Calculated properties

1. AcRhSi [P2$_1$3]: r2SCAN volume 23.1 Å³ per atom
2. HfO2: monoclinic HfO2 with 1 F, 3 O and 1 Si added, and 1 Hf removed, in charge state −1, structure 520d21: r2SCAN energy from the start -2.88 eV
3. Lu5Ir2 [C2/c], (311) surface: r2SCAN surface energy 1.30 J/m²
4. SmNiGe [Pnma], (101) surface, no spin: r2SCAN work function 2.77 eV
5. BaNiSn$_3$ [I4mm], compare: mixture: RPBE band gap in RPBE 0.00 eV
6. H/SH-functionalized Ge(111) (H:SH = 2:1, ε = +1%): HSE06 ionisation potential 4.90 eV, electron affinity 4.44 eV
7. BaYSnS [Cmcm], (010) surface: r2SCAN work function 1.30 eV
8. MgAlBO$_4$ [Pnma]: DD-r2SCANH calculated band gap 10.51 eV
9. Ra$_3$Rh$_4$Pb$_4$ [I4/mmm]: PBE volume 30.3 Å³ per atom
10. KAlGe [P4/nmm]: r2SCAN volume 25.4 Å³ per atom
11. 3C-SiC(111) Si face with a mixed CN/I (2:1) termination at a strain of −1%: PBEsol grafting energy 0.386 eV per site
12. NV⁻ center in diamond with one Si atom at a side site under (−1.4, +0.4, +1)% strain: r2SCAN energies of spin-polarised determinants zero-spin state above the triplet 0.047 eV
13. orthorhombic CuAcO₂ (copper actinium oxide) [#62], (1 0 0) face: r2SCAN+rVV10 ionization potential 3.80 eV
14. Ba$_2$RhI$_2$ [R$\bar{3}$m]: vdW-DF3-opt2 net magnetic moment 0.00 μB per atom
15. Rh3Te4 [C2/m], (101) surface: RPBE adsorption energy of O by RPBE 2.04 eV, adsorption energy of OH by RPBE 1.07 eV, adsorption energy of O less that of OH by RPBE 0.97 eV
16. VCoNi$_2$ [Cmcm]: r2SCAN net magnetic moment 0.00 μB per atom